Calculated properties

Task: estimate the LDA (SIESTA, relaxed, single-ζ) result for a Σ11(113) grain boundary in Co with substitutional P at the loose site.
Answer: GB resistance-area product (RA) 0.6379 fΩ m²

Task: estimate the PET-MAD (a learned potential) result for Cu Σ5(210) GB + 2 C_i (sites 1, 2) in a ×2 cell.
Answer: segregation energy per point defect -1.18 eV, grain boundary excess energy -0.35 J m-2 and excess volume 0.828 angstrom

Task: estimate the r2SCAN (VASP, relaxed) result for the aluminum impurity occupying silicon site 1 in plane 1, surrounded by 4 Si, at an amorphous Pt₀.₅₀Si₀.₅₀ contact on silicon (sample 1).
Answer: impurity segregation energy from the bulk -0.466 eV, change in electron Schottky barrier height 0.214 eV and excess volume introduced by the dopant 2.06 Å3

Task: estimate the the mean of r2SCAN and BEEF-vdW result for the Co/Cu/Ni(111) surface (one Co layer) with adsorbed oxygen (remark: may be unconverged).
Answer: Δφ(θ = 1/4 ML) 0.25 eV

Q: What does r2SCAN (VASP, relaxed) give for the phosphorus impurity occupying silicon site 2 in plane 5, surrounded by 4 Si, at an amorphous Ti₀.₅₀Si₀.₅₀ contact on silicon (sample 5)?
A: The impurity segregation energy from the bulk is -0.0929 eV, the change in electron Schottky barrier height is -0.626 eV and the excess volume introduced by the dopant is -0.769 Å3.

Q: What does hybrid DFT (HSE06) give for Si hopping along Si¹⁺-C(for Si¹⁺)-O at a Si(110)/SiO2 interface, model D (entry 51: Si-Si 2.46 Å, Si-O-Si 149°)?
A: The defect formation energy E_form, taking the atom in crystalline silicon as the reference is 0.623 eV and the energy difference for the hop (final minus initial) is -2.62 eV.

Q: What does r2SCAN (VASP, on a learned potential's structure, coarse mesh) give for a Σ5(210) grain boundary in Rh with C in hole 1?
A: The segregation energy per point defect is -0.327 eV and the grain boundary excess energy is 1.10 J m-2.

Task: estimate the PET-MAD (a learned potential) result for chemisorbed O on 1 ML of Ir on Os-covered Ru(0001) strained by -3%.
Answer: energy of adsorption of oxygen at 1/4 ML surface coverage -2.26 eV, differential O adsorption energy from 1/4 to 1/2 ML -1.96 eV, differential O adsorption energy from 1/2 to 1 ML -0.555 eV and perpendicular O vibrational frequency at 1/4 ML 517 cm⁻¹

Q: What does PET-MAD (a learned potential) give for Ga migration along O-Al-O (Al substituting for Si⁴⁺) at a rough Si(001)/SiO₂ interface (charge state -1, around site 19, Si-O-Si angles 142° and 132°)?
A: The energy of formation relative to the atom in the silicon crystal and an identically charged host is -0.263 eV and the E_m is 0.445 eV.

Q: What does PET-MAD (a learned potential) give for the carbon jump from O-site NH via Si⁴⁺ to O, around site 8 (Si-O-Si bond angles 129° and 153°) in model A of the Si(110)/SiO₂ interface strained by -8.0%?
A: The defect formation energy E_form, taking the atom in crystalline silicon as the reference is 3.34 eV and the energy difference for the hop (final minus initial) is -0.147 eV.

Task: estimate the DFT (r2SCAN) result for Si-site B at the junction of amorphous Ti₀.₅₀(Si,Ge)0.50 with Si₀.₅Ge₀.₅ (sample no. 13, layer 2, site no. 1, local environment: 1 Ge, 3 Si).
Answer: excess volume introduced by the dopant -11.4 Å3, residual energy (dopant removed) 0.00046 eV and unrecovered volume change after removing the dopant (magnitude) 0.13 Å3

Q: What does PET-OMATPES (a learned potential) give for Co Σ5(310) GB model 2 with S_i at site 1 and B_i at site 2?
A: The segregation energy per point defect is -1.61 eV, the grain boundary excess energy is -0.874 J m-2 and the excess volume is 1.18 angstrom.